Computed values

With PET-MAD-S 1.6 (machine-learned potential), we obtain for tetragonal Al$_2$La$_3$Mg (P4/mmm) (remark: without LO-TO splitting) an ω$_{max}$(Γ) of 186 cm⁻¹.
With PBEsol, we obtain for rhombohedral Mo$_3$Nb (R$\bar{3}$m) (remark: without LO-TO splitting) an ω$_{max}$(Γ) of 272 cm⁻¹.
With PBEsol, we obtain for tetragonal AlPtCa (P4/nmm) (remark: without LO-TO splitting) an ω$_{max}$(Γ) of 321 cm⁻¹.
Calculations on HfZrMoZn (F-43m) with PBEsol (remark: without LO-TO splitting) yield an ω$_{max}$(Γ) of 195 cm⁻¹.